First-principles data

rMS-RPBEl predicts that K2SbBr5 (C2) has a CBM effective mass of 0.81 m_0.
TASK predicts that Fr2CsH3 (No. 139) has a CBM effective mass of 0.47 m_0.